DFT results

Calculations on ordered CsGeCl1.5Br1.5 in P-4m2, no. 115 (external pressure of 0.5 GPa) with DFT (PBE) yield an a-axis lattice constant of 5.456 Å, a c-axis lattice parameter of 10.88 Å, a ρ_calc of 3.882 g cm⁻³, a mean NN distance of 2.927 Å, a distance from cesium to the closest atom in its first coordination shell of 3.792 Å and a largest Cs–ligand distance in the first coordination shell of 3.913 Å.

Calculations on Li2ZnOSe in P4/mmm, no. 123 with WC (remark: doubtful: the gap is so narrow that the bands may be crossed or inverted) yield a calculated lowest direct bandgap of 0.279 eV.